DFT results

formula & symmetry & system & method & remark & formation enthalpy [eV per atom] & measured \\
\hline
C14 CaMg$_2$ & - & - & PBEsol & - & -0.11 & formation enthalpy = -39.4 kJ/mol, or -0.136 eV/atom (Laves phase, 298 K, acid solution calorimetry) \\
Ti$_2$HfCN$_2$ & Imm2 & - & PET-OMat-S (machine-learned potential) & - & -1.51 & - \\
CuPt-ordered Ga$_2$PAs & - & - & PET-OMAD-S (machine-learned potential) & - & -0.35 & - \\
Zr$_2$NbCN$_2$ & Cm & - & PET-MAD-S 1.6 (machine-learned potential) & - & -1.17 & - \\
PtPd$_2$NiSi$_3$Ge & Pm & - & LAK & doubtful: it includes the strain energy of another functional's geometry & -0.34 & - \\
brucite MgH$_2$O$_2$ & P$\bar{3}$m1 & - & SevenNet-0+D3(BJ) (machine-learned potential) & - & -1.84 & formation enthalpy = -924.5 kJ/mol (brucite, 298 K, calorimetry) \\
Na3As2PH18 & P-3m1 & - & PET-OMat-S (machine-learned potential) & - & 0.19 & - \\
InGaSc2O6 & R3 & - & PBE & doubtful: it includes the strain energy of another functional's geometry & -2.55 & - \\
PtPd2Bi3 & R-3c & - & PET-OMat-S (machine-learned potential) & - & -0.28 & - \\
ordered Al₀.₂₅In₀.₂₅Ga₀.₅Sb & Pm & - & PBEsol+D3(BJ) & doubtful: it includes the strain energy of another functional's geometry & 0.00 & - \\
HgSiN$_2$ & P3m1 & - & PET-OMat-S (machine-learned potential) & - & 0.21 & - \\
In$_3$AlB$_2$P$_3$Sb$_3$ & P31m & - & PBEsol & - & 0.03 & - \\
LiTi2S4 & Fd-3m & - & PET-OMat-S (machine-learned potential) & - & -1.37 & - \\
TaMoN$_2$ & P$\bar{3}$m1 & - & PBEsol & - & -0.89 & - \\
BaFeNiAl$_9$ & P$\bar{6}$m2 & - & r²SCAN & doubtful: it includes the strain energy of another functional's geometry & -0.37 & - \\
NiAl$_3$ (nickel trialuminide) & R$\bar{3}$m & - & PBEsol & - & -0.24 & NiAl3 (orthorhombic, Pnma): formation enthalpy = -36 kcal/mol (298 K) \\
InGaSbAs & R3m & - & vdW-DF2 & doubtful: it includes the strain energy of another functional's geometry & -0.11 & - \\
Ga$_4$AlSb$_5$ & R3m & - & PET-OMat-S+D3(BJ) (machine-learned potential) & - & -0.08 & - \\
HfSnO4 & Cmmm & - & MACE-MPA-0+D3(BJ) (machine-learned potential) & - & -2.83 & - \\
GaAlO$_3$ & Cm & - & PBEsol+D3(BJ) & doubtful: it includes the strain energy of another functional's geometry & -2.48 & - \\
In$_2$SeS & Pmn2$_1$ & - & BLYP+D3 & doubtful: it includes the strain energy of another functional's geometry & -0.74 & - \\
AlIn$_3$BP$_5$ & Cm & - & PBE & - & -0.18 & - \\
In$_2$Al$_2$As$_3$Sb & Pmm2 & - & PET-MAD-S 1.6 (machine-learned potential) & - & -0.40 & - \\
Al$_2$PAs & Pm & - & PBE & - & -0.56 & - \\
V$_2$RhCoGe$_2$ & Pmn2$_1$ & - & PBE & doubtful: it includes the strain energy of another functional's geometry & -0.26 & - \\
NbSSe & P63mc & - & PET-MAD-S 1.6 (machine-learned potential) & doubtful: it includes the strain energy of another functional's geometry & -1.09 & - \\
Sn2SSe & P21/m & sheet, 1 layer & LDA & - & -0.39 & - \\
CdSiSeTe$_2$ & R3m & - & optB88-vdW & - & -0.10 & - \\
LiNiO$_6$I & P312 & - & vdW-DF2 & doubtful: it includes the strain energy of another functional's geometry & -0.62 & - \\
In$_3$Al$_2$N$_5$ & Cm & - & PET-OMAD-S (machine-learned potential) & - & -0.56 & - \\
Sn$_2$GeSeTe$_2$ & P3m1 & - & LDA & doubtful: it includes the strain energy of another functional's geometry & -0.22 & - \\
ZrGeO4 & C2/m & - & MACE-MPA-0 (machine-learned potential) & - & -2.59 & - \\